Calculated properties

InScN$_2$ (11-20) (space group No. 156), d$_{slab}$ = 5.3 Å
functional: PBEsol
ionisation energy: 4.4 eV